First-principles data

the deprotonation of [Hg(C3H3O4)(OH)(H2O)2] in water to give [Hg(C3H2O4)(OH)(H2O)]⁻, H2O and H⁺ (ligand, in any protonation state: malonate) was studied in DLPNO-CCSD(T)/CBS//B3LYP-D4 plus ωB97M-V/SMD solvation with no outer waters and a literature proton hydration energy (remark: the same calculation in ωB97M-V/SMD missed its lab check; the method's mean absolute error on like measurements is 4.4 log units), where its pK_a at 25 °C equals 3.8.
Within ωB97M-V/SMD//B3LYP-D4 with no outer waters and a literature proton hydration energy, the deprotonation of [Mg(C6H4O2)(H2O)4] in water to give [Mg(C6H4O2)(OH)(H2O)2]⁻, H2O and H⁺ (ligand, in any protonation state: catecholate) (remark: this method missed its lab check; the method's mean absolute error on like measurements is 4.1 log units) is found to have a pK_a at 25 °C of 13.1 and a standard reaction free energy ΔG° at 25 °C of 74.8 kJ/mol.